First-principles data

* pristine molybdenum (110) substrate, surface Mo atom (bonded to H and 10 Mo, and to Si of the adsorbate; level with the adsorbate-free surface's top heavy atom) beside intact adsorbed SiH2, surface concentration Γ = 0.89 nm⁻²: RPBE ΔSCF on r2SCAN+rVV10 geometries (remark: its lab check passed, but had no case like this; at best metastable, as a reacted form is lower) Mo 3d5/2 binding energy (referenced to the Fermi level, calibrated to one measured line) 227.62 eV, Mo 3d5/2 binding energy shift relative to the substrate peak -0.28 eV